We ran r²SCAN on potassium beta-alumina (KAl11O17) (temperature: 300) and found that its r2SCAN BTE 4ph share of heat-carrying phonon scattering at T = 300 K is 7.0 % and its phonon mean free path at 50% cumulative lattice thermal conductivity at 300 K (BTE, r2SCAN) is 15.9 nm. We ran r²SCAN on Sc3Al5O12 [Ia-3d, No. 230] and found that its r2SCAN BTE 4ph share of heat-carrying phonon scattering at T = 300 K is 5.0 %. We ran r²SCAN on SrOs2O6 [P-31m, No. 162] (temperature: 300, grain: 50) and found that its r2SCAN BTE 4ph share of heat-carrying phonon scattering at T = 300 K is 5.9 %, its phonon mean free path at 50% cumulative lattice thermal conductivity at 300 K (BTE, r2SCAN) is 27.6 nm and its κL/κL,bulk for a grain size of 50 nm (r2SCAN, 300 K) is 60 %. We ran r2SCAN+rVV10 on Sn11As4 [F-43m, No. 216] (temperature: 300) and found that its r2SCAN BTE 4ph share of heat-carrying phonon scattering at T = 300 K is 17.7 %, its phonon mean free path at 50% cumulative lattice thermal conductivity at 300 K (BTE, r2SCAN) is 144.2 nm and its isotope effect P = κ_pure/κ_nat − 1 on the lattice thermal conductivity at 300 K in vdW-corrected r2SCAN is 2.6 %. When ZnCoS2 [P-4m2, No. 115] (temperature: 300) is calculated with r²SCAN, the r2SCAN BTE 4ph share of heat-carrying phonon scattering at T = 300 K is 19.9 % and the phonon mean free path at 50% cumulative lattice thermal conductivity at 300 K (BTE, r2SCAN) is 440.4 nm. We ran r2SCAN+rVV10 on Ag2Sn2Ge3P6 [I-42m, No. 121] (temperature: 300) and found that its r2SCAN BTE 4ph share of heat-carrying phonon scattering at T = 300 K is 9.6 % and its phonon mean free path at 50% cumulative lattice thermal conductivity at 300 K (BTE, r2SCAN) is 38.5 nm. We ran r²SCAN on MgMnV(BO3)2 [Pnn2] (temperature: 300) and found that its r2SCAN BTE 4ph share of heat-carrying phonon scattering at T = 300 K is 4.3 % and its phonon mean free path at 50% cumulative lattice thermal conductivity at 300 K (BTE, r2SCAN) is 50.5 nm. When Mn6TeO12 [R-3, No. 148] (temperature: 300) is calculated with r²SCAN, the r2SCAN BTE 4ph share of heat-carrying phonon scattering at T = 300 K is 13.8 % and the phonon mean free path at 50% cumulative lattice thermal conductivity at 300 K (BTE, r2SCAN) is 57.7 nm. We ran r²SCAN on ScV(BO3)2 [R-3, No. 148] (temperature: 300) and found that its r2SCAN BTE 4ph share of heat-carrying phonon scattering at T = 300 K is 3.7 %, its phonon mean free path at 50% cumulative lattice thermal conductivity at 300 K (BTE, r2SCAN) is 35.8 nm and its r2SCAN lattice thermal conductivity to linear CTE ratio κL/α at 300 K is 3.85 MW/m. We ran r2SCAN+rVV10 on Ba11InSb2As7 [Iba2, No. 45] (temperature: 300) and found that its r2SCAN BTE 4ph share of heat-carrying phonon scattering at T = 300 K is 23.0 % and its phonon mean free path at 50% cumulative lattice thermal conductivity at 300 K (BTE, r2SCAN) is 11.8 nm. When CsMnP [P4/nmm] (temperature: 300) is calculated with r2SCAN+rVV10, the r2SCAN BTE 4ph share of heat-carrying phonon scattering at T = 300 K is 11.0 % and the phonon mean free path at 50% cumulative lattice thermal conductivity at 300 K (BTE, r2SCAN) is 36.9 nm. When CuNiV2O7 [P21/c, No. 14] (temperature: 300) is calculated with r²SCAN, the r2SCAN BTE 4ph share of heat-carrying phonon scattering at T = 300 K is 6.9 % and the phonon mean free path at 50% cumulative lattice thermal conductivity at 300 K (BTE, r2SCAN) is 39.2 nm.